Calculations on 1,2,4-triazole adsorbed on amorphous SiO2 with 4.1 OH per nm² (1.45 nm² cell) with transition-state theory on rev-vdW-DF2//r2SCAN+rVV10 (remark: not checked against measurements; one patch of a glass that a learned potential made; the slab has a lower form) yield a Arrhenius activation energy of molecular desorption (250 °C) of 1.08 eV, a log10 of the rate constant of molecular desorption in s⁻¹ (150 °C) of 4.5, a log10 of the rate constant of molecular desorption in s⁻¹ (250 °C) of 6.9, a log10 of the rate constant of molecular desorption in s⁻¹ (350 °C) of 8.6 and a log10 of the rate constant of molecular desorption in s⁻¹ (450 °C) of 9.8. Calculations on C6H6 adsorbed on amorphous HfO2 with 6.7×10¹⁴ OH/cm² (surface cell area 1.19 nm²) with transition-state theory on r2SCAN+rVV10 (remark: not checked against measurements; one patch of a glass that a learned potential made) yield a Arrhenius activation energy of molecular desorption (250 °C) of 0.62 eV, a log10 of the prefactor of molecular desorption in s⁻¹ (250 °C) of 15.1, a log10 of the rate constant of molecular desorption in s⁻¹ (150 °C) of 7.7, a log10 of the rate constant of molecular desorption in s⁻¹ (250 °C) of 9.1, a log10 of the rate constant of molecular desorption in s⁻¹ (350 °C) of 10.1 and a log10 of the rate constant of molecular desorption in s⁻¹ (450 °C) of 10.7. Calculations on isopropanol adsorbed on Ru(0001) (clean surface) (surface cell area 1.01 nm²) with transition-state theory on rev-vdW-DF2//r2SCAN+rVV10 (remark: this method missed its lab check on desorption) yield a Arrhenius activation energy of molecular desorption (250 °C) of 0.82 eV, a log10 of the rate constant of molecular desorption in s⁻¹ (150 °C) of 6.9, a log10 of the rate constant of molecular desorption in s⁻¹ (250 °C) of 8.8, a log10 of the rate constant of molecular desorption in s⁻¹ (350 °C) of 10.0 and a log10 of the rate constant of molecular desorption in s⁻¹ (450 °C) of 10.9. Calculations on MoO2Cl2 adsorbed on a full inhibitor layer of CF3C2H4SH (bound by CF3C2H4SH + OH* → C3H4SF3* + H2O; 2.7 per nm²), less one molecule per cell, on amorphous Al2O3 with 7.2×10¹⁴ OH/cm² (surface cell area 1.11 nm²) with transition-state theory on rev-vdW-DF2//r2SCAN+rVV10 (remark: not checked against measurements; one patch of a glass that a learned potential made; the slab has a lower form; with estimated vibrations) yield a Arrhenius activation energy of molecular desorption (400 °C) of 1.01 eV, a log10 of the rate constant of molecular desorption in s⁻¹ (250 °C) of 7.5, a log10 of the rate constant of molecular desorption in s⁻¹ (400 °C) of 9.7 and a log10 of the rate constant of molecular desorption in s⁻¹ (550 °C) of 11.1. Calculations on bis(ethylcyclopentadienyl)ruthenium adsorbed on a full inhibitor layer of butanoic acid (bound by nPrCOOH + NH2* → C4H7O2* + NH3; 4.3 per nm²) on amorphous Si3N4 with 4.3×10¹⁴ cm⁻² NH2 and 4.3×10¹⁴ cm⁻² NH (surface cell area 1.16 nm²) with transition-state theory on optB88-vdW//r2SCAN+rVV10 (remark: not checked against measurements; one patch of a glass that a learned potential made; the slab has a lower form; with estimated vibrations) yield a Arrhenius activation energy of molecular desorption (250 °C) of 0.96 eV, a log10 of the rate constant of molecular desorption in s⁻¹ (150 °C) of 6.8, a log10 of the rate constant of molecular desorption in s⁻¹ (250 °C) of 9.0 and a log10 of the rate constant of molecular desorption in s⁻¹ (350 °C) of 10.5. Calculations on MoO2Cl2 adsorbed on a full inhibitor layer of dichlorodimethylsilane (bound by SiMe2Cl2 → SiC2H6* + 2 Cl*; 2.0 per nm²), less one molecule per cell, on W(110) (clean surface) (surface cell area 1.48 nm²) with transition-state theory on rev-vdW-DF2//r2SCAN+rVV10 (remark: not checked against measurements; with estimated vibrations) yield a Arrhenius activation energy of molecular desorption (400 °C) of 4.28 eV, a log10 of the rate constant of molecular desorption in s⁻¹ (250 °C) of -23.2, a log10 of the rate constant of molecular desorption in s⁻¹ (400 °C) of -14.0 and a log10 of the rate constant of molecular desorption in s⁻¹ (550 °C) of -8.2.